Simulation summary

HSE06 run on GaInGe2O7 (Imma) (remark: doubtful: the cell and its end members may not have kept one structure) finished: mixing energy relative to In2Ge2O7 and Ga2Ge2O7 in the Fd-3m structure = -5.217 meV/atom